[PBEsol] purple plague (AuAl2) (Fm-3m, cubic), Cd_Au center, 1 in every 8 substituted: substitutional energy = 2.1 eV
[PBEsol] SnGe4Si (P1), Pb substituting for Sn (next to 2 Ge and 2 Si), 1 in 4: substitutional energy = 0.7 eV
[r²SCAN+rVV10] Hf4Ir3Cu (Pmm2, orthorhombic), Ni_Cu center, 1 in every 4 substituted (remark: doubtful: it includes the strain energy of another functional's geometry): substitutional energy = -0.5 eV
[MACE-MPA-0 (machine-learned potential)] FeAl (Pm-3m), Mo substituting for Fe, 1 in 16: substitutional energy = 1.2 eV
[HSE06] TiPt7 (C2/m, monoclinic), Mg_Ti center, 1 in every 4 substituted: substitutional energy = 1.2 eV
[mBEEF] HfCr3 (C2/m, monoclinic), Sc_Hf center (16-fold site), 1 in every 9 substituted (remark: doubtful: it includes the strain energy of another functional's geometry): substitutional energy = 0.7 eV
[r2SCAN] Au5AgGa (P4/mmm), Li substituting for Ga, 1 in 4: substitutional energy = -0.3 eV
[BEEF-vdW] Y5Ir2Ga (Fmmm, orthorhombic), Zn_Ga center, 1 in every 4 substituted (remark: doubtful: it includes the strain energy of another functional's geometry): substitutional energy = 0.5 eV
[PET-OMAD-S (machine-learned potential)] Sc4SiS3 (I4/mmm, tetragonal), Te_S center (site 1 of 2), 1 in every 12 substituted: substitutional energy = 2.2 eV
[PET-OMat-S (machine-learned potential)] diplatinum silicide (P31m, trigonal), Mg_Si center (site 1 of 2), 1 in every 9 substituted: substitutional energy = 0.8 eV
[PBEsol] lead(II,IV) oxide (P4_2/mbc, tetragonal), Hf_Pb center (6-fold site), 1 in every 12 substituted (remark: doubtful: two programs disagree under PBEsol): substitutional energy = -7.3 eV
[HSE06] Sr6ZnIn (C2/m, monoclinic), Y_Sr center (12-fold site), 1 in every 24 substituted: substitutional energy = 0.9 eV
[AM05] YAg7Al5 (C2, monoclinic), Ge_Al center (next to 6 Ag and 4 Al), 1 in every 10 substituted (remark: doubtful: it includes the strain energy of another functional's geometry): substitutional energy = 0.4 eV
[PBEsol] Mg5Rh4Bi (P4/mmm), Fe substituting for Rh (14-fold site), 1 in 16: substitutional energy = 1.2 eV
[HSE06] La2AsTe (R3m, rhombohedral), I_Te center, 1 in every 13 substituted (remark: doubtful: it includes the strain energy of another functional's geometry): substitutional energy = 0.6 eV
[LAK] CoZnSb (F-43m), Pb substituting for Sb, 1 in 8 (remark: doubtful: it includes the strain energy of another functional's geometry): substitutional energy = 1.3 eV
[vdW-DF2] Ca3Pt4Zn7 (P-1), Cd substituting for Zn (next to 3 Pt and 5 Zn), 1 in 14 (remark: doubtful: it includes the strain energy of another functional's geometry): substitutional energy = 0.3 eV
[PBEsol] Hf5Te4 (I4/m, tetragonal), W_Hf center (13-fold site), 1 in every 15 substituted: substitutional energy = 2.0 eV
[HSE06] CsLa2CuSe4 (Cmcm, orthorhombic), Sb_Se center (next to 1 Cu), 1 in every 16 substituted: substitutional energy = 3.2 eV
[r2SCAN] Sr2CaNi7B2 (C2/m), Cu substituting for Ni (6-fold site), 1 in 21: substitutional energy = 0.0 eV
[r2SCAN] La3RhIn3Si2 (P31m, trigonal), Al_In center, 1 in every 9 substituted: substitutional energy = 0.0 eV
[r²SCAN+rVV10] ZrCuGe (P4/nmm, tetragonal), Pt_Cu center, 1 in every 8 substituted: substitutional energy = -0.8 eV
[PET-MAD-S 1.6 (machine-learned potential)] alpha-ThSi2-type calcium disilicide, La_Ca center, 1 in every 10 substituted: substitutional energy = -1.0 eV
[HSE06] ScRhGa5 (P4/mmm, tetragonal), Pd_Rh center, 1 in every 4 substituted: substitutional energy = 0.6 eV